## dangling bond on an O atom bonded to two Hf, near the interface between amorphous HfO<sub>2</sub> and 1L MoS<sub>2</sub>, 1.5 Å into the a-HfO<sub>2</sub> from interface 2
TASK results
remark: one site in one model; the same calculation in HSE06 missed its lab check
E(+1/-1) − E<sub>v</sub>, 1L-MoS<sub>2</sub>: 0.12 eV

## O_i near the a-Al<sub>2</sub>O<sub>3</sub>/1L-MoS<sub>2</sub> interface, 2.1 Å from interface 1 inside amorphous Al<sub>2</sub>O<sub>3</sub>, coordinated by 1 Al + 1 O in the +2 charge state and by 2 Al + 1 H in the -2 state
TASK results
remark: one site in one model; a metastable level in HSE06; the defect moves or rebonds away from this site; the same calculation in HSE06 missed its lab check
E(0/-1) − E<sub>v</sub>, 1L-MoS<sub>2</sub>: 1.44 eV

## near-interface V_O–F defect in an a-SiO<sub>2</sub>/ML MoS<sub>2</sub> stack, 1.8 Å into the a-SiO<sub>2</sub> from interface 1
HSE06+D3(BJ) results
remark: one site in one model; one charge is only metastable; includes a wider rearrangement of the stack; this method missed its lab check
E(0/-1) − E<sub>v</sub>, 1L-MoS<sub>2</sub>: 2.60 eV